With DFT-HSE06, we obtain for the Ir<sub>8</sub>Cu (1 1 0) surface in I4/mmm, No. 139 (17.2 Å thick) a density of states within about 0.2 eV of the Fermi energy of 0.773 states/eV per atom.
Calculations on the MnCoGe (10-10) surface in P6<sub>3</sub>/mmc, No. 194 (13.9 Å thick) with HISS yield a density of states within about 0.2 eV of the Fermi energy of 0.288 states/eV per atom, a degree of spin polarisation around E<sub>F</sub> of -23.23 % and a largest local magnetic moment (spin contribution) of 4.010 μB.
With DFT-HSE06, we obtain for the (010) surface of W2Ga2Al7 in C2/m (4.1 Å film) a density of states within about 0.2 eV of the Fermi energy of 0.704 states/eV per atom.
Calculations on the Co<sub>2</sub>Ni<sub>7</sub> (11-20) surface in P-31m, No. 162 (4.2 Å thick) with HSE12 (remark: doubtful: the run may have ended in a false, metastable or unconverged electronic or spin state) yield a density of states within about 0.2 eV of the Fermi energy of 0.151 states/eV per atom, a degree of spin polarisation around E<sub>F</sub> of 53.84 % and a largest local magnetic moment (spin contribution) of 2.244 μB.
Calculations on the Ag<sub>2</sub>In (0 0 1) surface in Cmcm, No. 63 (4.8 Å thick) with DFT-PBEsol (remark: doubtful) yield a density of states within about 0.2 eV of the Fermi energy of 0.463 states/eV per atom.
Calculations on a slab cut parallel to the (110) plane of Ta<sub>2</sub>NbRu<sub>2</sub>Cu (roughly 8 angstroms thick) with DFT (LDA) yield a density of states within about 0.2 eV of the Fermi energy of 0.674 states/eV per atom.
Calculations on the (010) surface of Sc6Sb3AsSe2 in C2/m (5.9 Å film) with vdW-DF-cx yield a density of states within about 0.2 eV of the Fermi energy of 0.605 states/eV per atom.
With BEEF-vdW, we obtain for the (100) surface of AgCuSb in I4/mmm (8.3 Å film) a density of states within about 0.2 eV of the Fermi energy of 0.407 states/eV per atom.
Calculations on the (10-10) surface of LiYCu2P2 in P-3m1 (3.4 Å film) with r2SCAN+rVV10 yield a density of states within about 0.2 eV of the Fermi energy of 0.275 states/eV per atom.
Calculations on a slab cut parallel to the (311) plane of IrSn<sub>2</sub> (approx. thickness 8 Å, Ge instead of the outermost Sn) with HISS yield a density of states within about 0.2 eV of the Fermi energy of 0.457 states/eV per atom.
With DFT-PBEsol, we obtain for Pt<sub>5</sub>NiCu<sub>4</sub> in P4/mmm, No. 123 a density of states within about 0.2 eV of the Fermi energy of 0.995 states/eV per atom, a degree of spin polarisation around E<sub>F</sub> of -20.78 %, a Hill shear modulus of 75.88 GPa, a VRH Young's modulus of 205.2 GPa, a C<sub>11</sub> of 361.7 GPa and a C<sub>12</sub> of 156.9 GPa.
Calculations on a slab cut parallel to the (100) plane of Pd<sub>7</sub>In (approx. thickness 8 Å, Cd instead of the outermost In) with DFT-r2SCAN yield a density of states within about 0.2 eV of the Fermi energy of 1.326 states/eV per atom.
With DFT-HSE06, we obtain for MgInAl in P4/nmm, No. 129 a density of states within about 0.2 eV of the Fermi energy of 0.448 states/eV per atom.
With DFT-r2SCAN, we obtain for the (110) surface of Y4HfN5 in I4/m (10.7 Å film) a density of states within about 0.2 eV of the Fermi energy of 0.259 states/eV per atom.
Calculations on the (010) surface of CoTi2S4 in C2/m (5.0 Å film) with DFT-r2SCAN yield a density of states within about 0.2 eV of the Fermi energy of 0.282 states/eV per atom, a degree of spin polarisation around E<sub>F</sub> of -22.12 % and a largest local magnetic moment (spin contribution) of 1.939 μB.
Calculations on TaNb<sub>2</sub>Ge<sub>6</sub> in C222, No. 21 with r2SCAN+D3(BJ) yield a density of states within about 0.2 eV of the Fermi energy of 0.389 states/eV per atom.
With DFT-r2SCAN, we obtain for the Mg<sub>2</sub>RhSi (10-10) surface in P6<sub>3</sub>/mmc, No. 194 (10.8 Å thick) (remark: doubtful) a density of states within about 0.2 eV of the Fermi energy of 0.376 states/eV per atom.
With DFT-r2SCAN, we obtain for the (010) surface of Ti3Ru in Immm (8.9 Å film) a density of states within about 0.2 eV of the Fermi energy of 1.067 states/eV per atom.
With HISS, we obtain for the (010) surface of Y6CuSe3S2 in C2/m (17.8 Å film) a density of states within about 0.2 eV of the Fermi energy of 0.242 states/eV per atom.
With HSE12s, we obtain for the Zr<sub>2</sub>TiC<sub>2</sub> (0 1 0) surface in C2/m, No. 12 (9.3 Å thick) a density of states within about 0.2 eV of the Fermi energy of 0.289 states/eV per atom.
Calculations on the rock-salt yttrium monosulfide (0 0 1) surface in Fm-3m, No. 225 (8.2 Å thick) with DFT-r2SCAN yield a density of states within about 0.2 eV of the Fermi energy of 0.320 states/eV per atom.
With DFT-HSE06, we obtain for the AgCuNiSn (10-10) surface in R-3m, No. 166 (5.0 Å thick) a density of states within about 0.2 eV of the Fermi energy of 0.444 states/eV per atom.
Calculations on the (100) surface of ZrIr2In in I4/mmm (8.6 Å film) with DFT (LDA) yield a density of states within about 0.2 eV of the Fermi energy of 0.481 states/eV per atom.
Calculations on Mg<sub>2</sub>Rh<sub>3</sub>In in P4/mmm, No. 123 with SCAN+rVV10 yield a density of states within about 0.2 eV of the Fermi energy of 0.399 states/eV per atom.
Calculations on VCr in Cmmm with LDA (VWN) yield a density of states within about 0.2 eV of the Fermi energy of 0.902 states/eV per atom and a mean Fermi speed of 4.679 10⁵ m/s.
Calculations on the (110) surface of Fe2CoGe in F-43m (6.0 Å film) with DFT-r2SCAN yield a density of states within about 0.2 eV of the Fermi energy of 0.780 states/eV per atom, a degree of spin polarisation around E<sub>F</sub> of -49.36 % and a largest local magnetic moment (spin contribution) of 2.992 μB.
Calculations on the (100) surface of ScAlGe in Cmcm (9.8 Å film) with DFT (LDA) yield a density of states within about 0.2 eV of the Fermi energy of 0.510 states/eV per atom.
Calculations on the (101) surface of Sr2Cu6As5 in I4/mmm (4.1 Å film) with DFT-PBEsol yield a density of states within about 0.2 eV of the Fermi energy of 0.247 states/eV per atom.
Calculations on the magnesium silicide (10-10) surface in P-62m, No. 189 (6.1 Å thick) with DFT-PBEsol (remark: doubtful) yield a density of states within about 0.2 eV of the Fermi energy of 0.614 states/eV per atom.
Calculations on the Hf<sub>2</sub>Zr<sub>3</sub>Rh<sub>3</sub> (1 0 0) surface in Immm, No. 71 (5.1 Å thick) with DFT-r2SCAN yield a density of states within about 0.2 eV of the Fermi energy of 0.765 states/eV per atom.
Calculations on a slab cut parallel to the (100) plane of ordered W<sub>0.75</sub>Mo<sub>0.25</sub>C (thickness ≈ 7 Å, indexed as {11-20} in the underlying hexagonal cell) with DFT-r2SCAN (remark: doubtful) yield a density of states within about 0.2 eV of the Fermi energy of 0.340 states/eV per atom.
Calculations on Au<sub>2</sub>Ga<sub>2</sub>Sn in P6<sub>3</sub>/mmc, No. 194 with r2SCAN+SOC yield a density of states within about 0.2 eV of the Fermi energy of 0.315 states/eV per atom.